Simulation summary

## gas-phase oxidative addition Ir(Me-amd)(CO) + H2 → IrH2(Me-amd)(CO), Me-amd: N,N'-dimethylacetamidinate
CCSD(T)//ωB97X-D3(BJ) results
remark: the same calculation in ωB97M-V missed its lab check on activation energies; a lower saddle may exist; its basis overbinds saddles with such heavy atoms, so the barrier is probably too low
enthalpy of the singlet transition state for step 2 of 2 relative to the separated reactants at 298 K: -127.3 kJ/mol

## gas-phase ligand exchange between BBr3 and Al(CH3)2Cl to form BBr2Cl and Al(CH3)2Br
PBE0-D3(BJ)//ωB97X-D3(BJ) results
remark: not checked against measurements
enthalpy of the singlet transition state for step 1 of 2 relative to the separated reactants at 298 K: -24.3 kJ/mol

## the gas-phase ligand exchange PtF6 + SiH2Cl2 → PtClF5 + SiH2ClF
PW6B95-D3(BJ)//ωB97X-D3(BJ) results
remark: not checked against measurements; a lower saddle may exist; strong spin-orbit coupling is left out
enthalpy of the activated complex at 298 K relative to the separated-reactant asymptote (triplet route, elementary step 1 of 2): -70.0 kJ/mol

## silylation reaction SiH2Cl2 + Rh(acac)(cod) → Hacac + Rh(SiHCl2)(cod) in the gas phase, Hacac: acetylacetone (enol), acac: acetylacetonate, cod: 1,5-cyclooctadiene
PBE0-D3(BJ)//ωB97X-D3(BJ) results
remark: not checked against measurements
enthalpy of the singlet transition state for step 2 of 2 relative to the separated reactants at 298 K: 58.0 kJ/mol

## vapor-phase reaction of Cu(acac)2 with Al(C2H5)3 to form Cu(C2H5)(acac) and Al(C2H5)2(acac), acac: acetylacetonate
ωB97M-V//ωB97X-D3(BJ) results
remark: not checked against measurements; a far lower saddle may exist
doublet-path TS enthalpy at 298 K, elementary step 2 of 2, from separated reactants: -76.7 kJ/mol

## ligand exchange Rh(acac)(COD) + BCl3 → Rh(COD)Cl + BCl2OC(CH3)(CHC(CH3)(O)) in the gas phase, acac: acetylacetonate, cod: 1,5-cyclooctadiene
ωB97M-V//ωB97X-D3(BJ) results
remark: not checked against measurements
enthalpy of the singlet transition state for step 1 of 2 relative to the separated reactants at 298 K: -15.5 kJ/mol

## insertion B(CH3)3(g) + GeH2(g) → CH3B(CH3)GeH2CH3(g)
CCSD(T)//ωB97X-D3(BJ) results
remark: the same calculation in ωB97M-V missed its lab check on activation energies; its basis overbinds saddles with such heavy atoms, so the barrier is probably too low
enthalpy of the singlet transition state for step 2 of 2 relative to the separated reactants at 298 K: -61.4 kJ/mol

## gas-phase silylation reaction Pt(CH3)2(cod) + SiH2Cl2 ⟶ Pt(SiHCl2)(CH3)(cod) + CH4, cod: 1,5-cyclooctadiene
ωB97M-V//ωB97X-D3(BJ) results
remark: not checked against measurements
enthalpy of the singlet transition state for step 1 of 2 relative to the separated reactants at 298 K: 44.2 kJ/mol

## gas-phase reaction Ru(C2H5)Cp(CO)2 + Si(O)(OSiH3)2 → Ru(OSi(OSiH3)2(CH2CH3))Cp(CO)2, second reactant: a molecular model of a silanone, which is an Si=O; surface modeled: silica
PW6B95-D3(BJ)//ωB97X-D3(BJ) results
remark: not checked against measurements
enthalpy of the singlet transition state for step 2 of 2 relative to the separated reactants at 298 K: -90.4 kJ/mol

## gas-phase ligand exchange between RuHCl3 and BH3 to form RuH2Cl2 and BH2Cl
ωB97M-V//ωB97X-D3(BJ) results
remark: not checked against measurements; a ground state's spin is unsure; one step's saddle wasn't found in DFT
enthalpy of the activated complex at 298 K relative to the separated-reactant asymptote (triplet route, elementary step 2 of 2): -91.1 kJ/mol

## gas-phase reaction Ru(cyclo[CHCHCHCHN])(EtCp) + SiH(OSiH3)3 → RuH(cyclo[CHCHCHCHN]) + Si(OSiH3)3(cyclo[C(CH2CH3)CHCHCHCH]), second reactant: a molecular model of a hydride; surface modeled: silica
PW6B95-D3(BJ)//ωB97X-D3(BJ) results
remark: not checked against measurements
enthalpy of the singlet transition state for step 1 of 2 relative to the separated reactants at 298 K: 75.8 kJ/mol

## gas-phase ligand exchange between NiCl2 and SiH2Cl2 to form NiHCl and SiHCl3
PBE0-D3(BJ)//ωB97X-D3(BJ) (ωB97X-V for some structures) results
remark: not checked against measurements
enthalpy of the activated complex at 298 K relative to the separated-reactant asymptote (triplet route, elementary step 1 of 2): 12.8 kJ/mol

## gas-phase silyl group transfer between IrCl(CO)3 and SiH2Cl2 producing Ir(SiHCl2)(CO)3 and HCl
PBE0-D3(BJ)//ωB97X-D3(BJ) results
remark: not checked against measurements
enthalpy of the singlet transition state for step 2 of 2 relative to the separated reactants at 298 K: 33.4 kJ/mol

## gas-phase protolysis WH2Cp2 + PH3 → WH2(PH2)Cp + CpH
PW6B95-D3(BJ)//ωB97X-D3(BJ) results
remark: the same calculation in ωB97M-V missed its lab check on activation energies
enthalpy of the singlet transition state for step 1 of 2 relative to the separated reactants at 298 K: 169.1 kJ/mol

## gas-phase silylation Rh(hfac)(CO)2 + SiHCl3 → Rh(SiCl3)(CO)2 + Hhfac, Hhfac: hexafluoroacetylacetone (enol), hfac: hexafluoroacetylacetonate
ωB97M-V//ωB97X-D3(BJ) results
remark: not checked against measurements
enthalpy of the singlet transition state for step 1 of 2 relative to the separated reactants at 298 K: 56.1 kJ/mol

## gas-phase ligand exchange between ReF6 and AlI3 to form ReF5I and AlFI2
PW6B95-D3(BJ)//ωB97X-D3(BJ) results
remark: not checked against measurements; strong spin-orbit coupling is left out
doublet-path TS enthalpy at 298 K, elementary step 2 of 2, from separated reactants: -25.2 kJ/mol